First-principles data

Crystal	Space group	Case	Method	Result
NaInGe2O6	C2/c	P substituting for O (2-fold site), 1 in 24	SevenNet-0 (machine-learned potential)	ΔE_sub 4.3 eV
Fe₂Co₃Pd₃	No. 156	(112̄0) face, 5.3 Å film	DFT (PBEsol)	work function φ 4.6 eV